Computed values

formula & system & functional & remark & result \\
\hline
Mo-doped MgZnO2 (Pmc2₁), 12.5% Mo_Zn, 2.6×10²¹ cm⁻³ & ordered alloy, periodic array of neutral dopants, at the undoped r2SCAN lattice, lowest competing form, site symmetry 1 & DFT-r2SCAN & not checked against measurements & energy relative to the preferred form with site symmetry m 0.06 eV; mean bond distance between the molybdenum atom and its first neighbours 2.117 Å; distance from Mo to its closest neighboring atom 2.014 Å; d_max(Mo–NN) 2.278 Å; distance of Mo from the ideal lattice position 0.35 Å; total spin moment per impurity 3.89 μ_B \\
4H-SiC (P63mc) with O on 1.56% of the C sites (7.6×10²⁰ cm⁻³) & periodic array of neutral dopants, site beside 4 Si (quasi-cubic), at the undoped r2SCAN lattice, third-lowest competing form, site symmetry 3m & DFT-r2SCAN & not checked against measurements & energy relative to the preferred form with site symmetry m 0.39 eV; mean bond distance between the oxygen atom and its first neighbours 2.005 Å; distance from O to its closest neighboring atom 1.907 Å; d_max(O–NN) 2.037 Å; distance of O from the ideal lattice position 0.07 Å \\
InAlP2:C (P-4m2, [C] = 3.4×10²⁰ cm⁻³, 3.12% of In sites) & ordered alloy, periodic array of neutral dopants, at the undoped r2SCAN lattice, a competing form, site symmetry -42m & DFT-r2SCAN & not checked against measurements & energy relative to the preferred form with site symmetry m 0.21 eV; mean bond distance between the carbon atom and its first neighbours 2.057 Å; distance of C from the ideal lattice position 0.00 Å; total spin moment per impurity 0.18 μ_B \\
β-Ga2O3 (C2/m) with As on 4.17% of the Ga sites (1.6×10²¹ cm⁻³) & periodic array of neutral dopants, site beside 6 O, at the undoped r2SCAN lattice, second-lowest competing form, moved to the site beside 4 O, site symmetry 1 & DFT-r2SCAN & not checked against measurements & energy relative to the preferred form with site symmetry m 0.22 eV; mean bond distance between the arsenic atom and its first neighbours 1.930 Å; distance from As to its closest neighboring atom 1.825 Å; d_max(As–NN) 2.158 Å; distance of As from the ideal lattice position 0.28 Å \\
4H-SiC (P63mc) with S on 2.78% of the C sites (1.3×10²¹ cm⁻³) & periodic array of neutral dopants, site beside 4 Si (hexagonal), at the undoped r2SCAN lattice, second-lowest competing form, moved to the site beside 4 Si (quasi-cubic), site symmetry 3m & DFT-r2SCAN & not checked against measurements & energy relative to the preferred form with site symmetry m 0.27 eV; mean bond distance between the sulfur atom and its first neighbours 2.189 Å; distance from S to its closest neighboring atom 2.188 Å; d_max(S–NN) 2.191 Å; distance of S from the ideal lattice position 0.00 Å \\